| Crystal | Space group | Method | n_max − n_min | Optical index n | experiment |
|---|---|---|---|---|---|
| YVO4 | I41/amd | r²SCANh, of the electrons alone, at long wavelengths | 0.179 | 1.951 | size of the birefringence 0.2225 (single crystal, at 633 nm, 298 K), refractive index 2.1 (tetragonal, single crystal, average index) |
| RbBiO₂ | C2/c | r²SCAN, of the electrons alone, at long wavelengths | 0.319 | 1.923 | - |
| MnNbCl₆ | P3̄1c | PBEsol+U, on the structure from r²SCAN+U, of the electrons alone, at long wavelengths | 0.197 | 1.874 | - |
| PbAl2O5 | Cmcm | r²SCANh, of the electrons alone, at long wavelengths | 0.212 | 1.945 | - |